First-principles data

Q: What does rev-vdW-DF2 give for La$_{4}$PdPS$_{2}$ [#10]?
A: The density of states within about 0.4 eV of the Fermi energy is 0.626 states/eV per atom.